Computed values

Formula; Space group; Case; Theory; Remark; Co displacement from the ideal lattice site [Å]
4H-SiC; P63mc; substitutional Co on the Si site (Co_Si), 4H polytype, +1 charge state at the silicon h site; DFT (r2SCAN); -; 0.02
AlN; -; substitutional Co on the Al site (Co_Al), net charge: -1, number of unpaired electrons: 3; DFT (r2SCAN); -; 0.02
InP; -; substitutional Co on the In site (Co_In), net charge: -1, number of unpaired electrons: 3; DFT (r2SCAN); -; 0.01
Si; -; substitutional Co dopant (Co_Si), zero net charge, N↑ − N↓ = 1; DFT (r2SCAN); rough, as its electronic state depends on the k-points; 0.07